When a suspended (111)-oriented film, 4 nm in thickness, of Ir (No. 225) (18 atomic layers) is calculated with PBEsol + non-self-consistent spin-orbit coupling on rescaled r2SCAN geometries (remark: a lower magnetic state may have been missed), the g(EF), electronic density of states per atom at the Fermi level is 1.00 states/(eV atom).
When a parallel-plate capacitor of wurtzite-type Al0.67Sc0.33N(0001) with both Nb(110) plates grounded (8 cation planes thick, ordered alloy with zigzag chains of the rarer cation, bcc Nb strained to fit the film, abrupt single-domain model) is calculated with TASK on r2SCAN+rVV10 geometries (remark: the same calculation in r2SCAN+rVV10 missed its lab check; the electrode is strained by up to 5.1%; includes any change in the interface's bonding), the change in electron barrier height on polarisation reversal (pointing away from the electrode minus towards it) is -0.14 eV.
When an O atom (bonded to 1 In, 1 Ga and 1 Zn; 3.14 Å from the defect) at an O vacancy holding one H (charge -1; as H on metal; the missing O was bonded to 2 Ga and 1 Zn; nearest metals Ga at 1.6 Å, Zn at 1.7 Å, Ga at 2.1 Å, Ga at 3.1 Å and Zn at 3.5 Å) in amorphous InGaZnO4 generated with a cooling rate of 3 K/ps is calculated with r2SCAN (remark: such values missed their lab check; a learned potential made the glass; it may ionize in a larger cell; metals trap two of the electrons, and in HSE06 such forms are almost never as stable as charge +1), the C_Q(¹⁷O) is -3.28 MHz and the EFG tensor asymmetry is 0.89.
When zinc- and niobium-codoped wurtzite GaN, with 33.3% and 16.7% of cation sites occupied, respectively (stress-free, one quasi-random Ga24Zn16Nb8N48 cell) is calculated with r2SCAN (remark: not checked against measurements), the kt² is 4.7 %.
We ran r2SCAN on an O atom (bonded to 4 In; 3.97 Å from the defect) at interstitial H (charge -1; as a hydroxyl; nearest metals In at 2.6 Å, In at 2.7 Å, In at 2.8 Å, In at 2.9 Å and In at 3.1 Å) in amorphous In-Ga oxide (In:Ga = 3:1) (remark: not checked against measurements; a learned potential made the glass; it may ionize in a larger cell; metals trap two of the electrons, and in HSE06 such forms are almost never as stable as charge +1; without the cell's charged background, about 0.2 eV higher per unit of positive charge; with the core hole its sign may differ) and found that its initial-state oxygen 1s core-electron binding energy minus its mean value in the film without defects is 0.10 eV and its initial-state chemical shift of the O 1s XPS binding energy from the same atom's defect-free value is 0.04 eV.
When an unsupported 4-cation-layer ZrO2 (001) slab cleaved from the monoclinic P21/c phase (bare) is calculated with r2SCAN+rVV10 (remark: not checked against measurements), the average metal–oxygen bond distance for surface O bonded to 2 cations is 2.04 Å, the average Bader charge on surface O atoms bonded to 2 cations is -1.27 e, the average metal–oxygen bond distance for surface O bonded to 3 cations is 2.08 Å, the average Bader charge on surface O atoms bonded to 3 cations is -1.30 e, the average metal–oxygen bond distance for surface O bonded to 4 cations is 2.26 Å and the average Bader charge on surface O atoms bonded to 4 cations is -1.37 e.
When an O atom (bonded to 2 In and 1 Ga at 1.90 to 2.09 Å) in In-Ga-Zn oxide (amorphous, 3:1:2 metal atomic ratio) (defect-free, quenched sample 6) is calculated with r2SCAN with semicore states (remark: such values missed their lab check; a learned potential made the glass), the C_Q(¹⁷O) is 4.07 MHz.
When the reaction of water with Si(SiH3)3-Br (a cluster model for silicon previously etched with a halogen) that breaks the Si-Br bond in aqueous solution (3 further explicit waters, in pure water, associative path) is calculated with DLPNO-CCSD(T)/CBS//B3LYP-D4 plus ωB97M-V/SMD solvation (remark: this method missed its lab check), the ΔG of the reactant complex vs. separated reactants (25 °C) is 26.1 kJ/mol, the ΔG of the adduct intermediate with respect to the separate reactants at 25 °C is 21.8 kJ/mol, the G_rel of transition state 2 (H transfer and Si–Br bond rupture, 25 °C, zero at the isolated reactants) is 31.4 kJ/mol and the Gibbs free energy of the product complex relative to the separated reactants at 25 °C is 14.1 kJ/mol.